Within PBE+D3(BJ), delta-molybdenum mononitride [P6$_{3}$mc, #186] is found to have a density of states within about 0.4 eV of the Fermi energy of 0.404 states/eV per atom.

V3C2 [Pnma] was studied in PBE, where its density of states within about 0.4 eV of the Fermi energy equals 0.613 states/eV per atom.

Within r2SCAN, monoclinic Cr$_{2}$VHf$_{4}$N$_{7}$ [C2/m, #12] is found to have a density of states within about 0.4 eV of the Fermi energy of 0.276 states/eV per atom, a degree of spin polarisation around E$_{F}$ of 19.54 % and a maximum site-projected spin moment of 2.524 μ_B.

TaNbN2 [Pm] (-2% uniaxial strain along [100]) was studied in rev-vdW-DF2, where its density of states within about 0.4 eV of the Fermi energy equals 0.141 states/eV per atom.

Within PBE+D3(BJ), trigonal NbW$_{3}$S$_{7}$Se [P3m1, #156] ((0001) in-plane biaxial strain of +1%) (remark: doubtful) is found to have a density of states within about 0.4 eV of the Fermi energy of 0.191 states/eV per atom.

Within PBE+D3(BJ), orthorhombic VW$_{3}$S$_{8}$ [Pmm2, #25] (shear strain of +2.4% between the [001] and [100] directions) is found to have a density of states within about 0.4 eV of the Fermi energy of 0.236 states/eV per atom, an E(ε) − E(0) of 2.842 meV per atom and a shear stress of 2.225 GPa.

Within PW91, AuCuSn2 [R-3] (-1% biaxial strain in the (0001) plane) is found to have a density of states within about 0.4 eV of the Fermi energy of 0.346 states/eV per atom, an E(ε) − E(0) of 1.531 meV per atom and a mean biaxial stress (tension positive) of -1.162 GPa.

Within rSCAN, orthorhombic Nb$_{3}$HfO$_{8}$ [Immm, #71] (at a pressure of 6 GPa) is found to have a density of states within about 0.4 eV of the Fermi energy of 0.425 states/eV per atom.

monoclinic Sn$_{2}$Ge$_{3}$Si$_{7}$ [Cm, #8] was studied in LDA, where its density of states within about 0.4 eV of the Fermi energy equals 0.169 states/eV per atom.

Within LDA, tetragonal CuO (copper monoxide) [P4/nmm, #129] (lattice parameters set to SnO values) is found to have a density of states within about 0.4 eV of the Fermi energy of 0.432 states/eV per atom.

tetragonal Ag$_{13}$Mg$_{3}$ [P4mm, #99] ((001) in-plane biaxial strain of -1%) was studied in PBEsol, where its density of states within about 0.4 eV of the Fermi energy equals 0.258 states/eV per atom and its mean biaxial stress (tension positive) equals -1.225 GPa.

hexagonal AgCo [P$\bar{6}$m2, #187] (ferromagnetically ordered) was studied in PBEsol, where its density of states within about 0.4 eV of the Fermi energy equals 1.142 states/eV per atom, its degree of spin polarisation around E$_{F}$ equals -73.47 % and its maximum site-projected spin moment equals 1.777 μ_B.

Within PBE, monoclinic MoW$_{3}$Si$_{8}$ [C2/m, #12] (ε = -2.25% along [100], all other strain components zero) is found to have a density of states within about 0.4 eV of the Fermi energy of 0.121 states/eV per atom.

Within PBE+D3(BJ), hexagonal HfMo$_{2}$NbS$_{8}$ [P$\bar{6}$m2, #187] is found to have a density of states within about 0.4 eV of the Fermi energy of 0.285 states/eV per atom.

tetragonal Cu$_{3}$Ba$_{2}$LuO$_{6}$ [P4/mmm, #123] was studied in LDA (remark: doubtful), where its density of states within about 0.4 eV of the Fermi energy equals 0.226 states/eV per atom.

Within PBE, monoclinic W$_{2}$HfN$_{3}$ [P2/m, #10] (at a pressure of 10 GPa) is found to have a density of states within about 0.4 eV of the Fermi energy of 0.519 states/eV per atom.

Within r2SCAN+rVV10, orthorhombic TaW$_{2}$ZrSi$_{8}$ [C222, #21] is found to have a density of states within about 0.4 eV of the Fermi energy of 0.282 states/eV per atom.

monoclinic Ni$_{5}$Se$_{8}$ [C2/m, #12] was studied in LDA, where its density of states within about 0.4 eV of the Fermi energy equals 0.603 states/eV per atom.

trigonal Ni$_{7}$PtSi$_{4}$ [P$\bar{3}$m1, #164] (at a pressure of 5 GPa) was studied in PBEsol, where its density of states within about 0.4 eV of the Fermi energy equals 0.487 states/eV per atom.

Within LDA, monoclinic Ni$_{3}$CoSi$_{8}$ [C2/m, #12] (shear strain of +3.6% between the [010] and [100] directions) is found to have a density of states within about 0.4 eV of the Fermi energy of 0.190 states/eV per atom, an E(ε) − E(0) of 3.296 meV per atom and a shear stress of 2.207 GPa.

HfSnTe4 [Imma] was studied in PBEsol, where its density of states within about 0.4 eV of the Fermi energy equals 0.503 states/eV per atom.

Within MS2, tetragonal NaInO [P4/mmm, #123] is found to have a density of states within about 0.4 eV of the Fermi energy of 0.218 states/eV per atom.

Within LAK, Sb [P4/mmm] is found to have a density of states within about 0.4 eV of the Fermi energy of 0.500 states/eV per atom.

Within LDA, orthorhombic Mo$_{2}$C (molybdenum hemicarbide) [Pbcn, #60] ((001) in-plane biaxial strain of +0.5%) is found to have a density of states within about 0.4 eV of the Fermi energy of 0.560 states/eV per atom, an E(ε) − E(0) of 1.143 meV per atom and a mean biaxial stress (tension positive) of 2.892 GPa.

Within LDA, monoclinic Ge$_{3}$Si$_{3}$P$_{8}$ [Pm, #6] (remark: doubtful) is found to have a density of states within about 0.4 eV of the Fermi energy of 0.225 states/eV per atom.

trigonal Al$_{5}$InN$_{5}$Sb [P3m1, #156] ((0001) in-plane biaxial strain of +2%) was studied in PBEsol, where its density of states within about 0.4 eV of the Fermi energy equals 0.133 states/eV per atom, its E(ε) − E(0) equals 9.455 meV per atom and its mean biaxial stress (tension positive) equals 5.569 GPa.

monoclinic PdPt$_{7}$GeSi$_{7}$ [Pm, #6] (under uniaxial strain of +0.75% in the [001] direction) was studied in rev-vdW-DF2, where its density of states within about 0.4 eV of the Fermi energy equals 0.279 states/eV per atom.

Within LDA, trigonal In$_{2}$B$_{5}$AlN$_{8}$ [P3m1, #156] is found to have a density of states within about 0.4 eV of the Fermi energy of 0.063 states/eV per atom.

Within PBE+D3(BJ), hexagonal MoW$_{2}$TaS$_{8}$ [P$\bar{6}$m2, #187] (+1% biaxial (0001) strain at constant perpendicular cell length) is found to have a density of states within about 0.4 eV of the Fermi energy of 0.174 states/eV per atom, an E(ε) − E(0) of 2.833 meV per atom and a mean biaxial stress (tension positive) of 2.790 GPa.

ReBiO4 [Cmcm] was studied in PBE, where its density of states within about 0.4 eV of the Fermi energy equals 0.233 states/eV per atom.

Within PBE, tetragonal Ni$_{2}$FeMn [P4/mmm, #123] ((001) in-plane biaxial strain of -1%) is found to have a density of states within about 0.4 eV of the Fermi energy of 0.880 states/eV per atom and a maximum site-projected spin moment of 3.141 μ_B.

orthorhombic NiPdPtFe$_{3}$ [Amm2, #38] (under uniaxial strain of -0.8% in the [100] direction) was studied in PBE, where its density of states within about 0.4 eV of the Fermi energy equals 0.773 states/eV per atom, its degree of spin polarisation around E$_{F}$ equals -50.41 %, its maximum site-projected spin moment equals 2.905 μ_B, its E(ε) − E(0) equals 0.705 meV per atom and its longitudinal stress in uniaxial tension (+) or compression (−) equals -2.059 GPa.